Computed values

According to r2SCAN, Be3HgTe2S2 (space group Cmm2, orthorhombic) has a volume per atom of 21 A^3/atom.
At the DD-r2SCANH level, Te2Br (space group Pnma, orthorhombic) shows a calculated widest DOS gap near the Fermi level EF of 0.833 eV and a calculated E_LUMO − E_HOMO of 0.833 eV. Experiment gives Te2Br (phase not stated) a band gap of 0.6 eV (single crystal, electrical conductivity vs temperature).
At the r2SCAN level, the (10-11) surface of Ir3Co2 (space group R-3m) (4.6 Å film) shows a spin polarisation near the Fermi level of -10.04 % and a maximum local spin moment of 2.231 μB.
According to PBEsol, Ag6P2TeS7 (space group Pm, monoclinic) has a formation energy referenced to the Pmn21 phases of Ag3PS4 and Ag3PTe4 of 16.37 meV per atom.
According to SevenNet-0 (machine-learned potential), Zr9Si15Ge2C22 (space group Cm, monoclinic) (far configuration) (remark: doubtful: the cells may differ in a second way, such as a distortion that only some of them made, so their differences needn't come from the stated change) has an E(pair) − E(isolated defects) of -0.449 eV.
At the HSE06 level, the (100) surface of SrAg3Ga (space group I4mm) (4.7 Å film) shows a near-Fermi-level density of states (DOS, window half-width ≈ 0.2 eV) of 0.457 states/eV per atom.
At the r2SCAN+D3(BJ) level, vanadium incorporated on the niobium sublattice in NbReS4 (space group P-1, triclinic) (sublattice concentration 1/6) (remark: doubtful: the cells may differ in a second way, such as a distortion that only some of them made, so their differences needn't come from the stated change) shows a lattice parameter along the a axis of 6.365 Å, a b-axis lattice constant of 6.582 Å, a c lattice constant of 6.561 Å and a change in average atomic volume of -0.902 %.
According to r2SCAN+D3(BJ), a two-dimensional (2D) nanosheet of Li2HOCl (space group P4mm, tetragonal) (3-layer) has a thickness between the outermost atoms of 12.05 Å and an average layer spacing d_avg of 4.527 Å.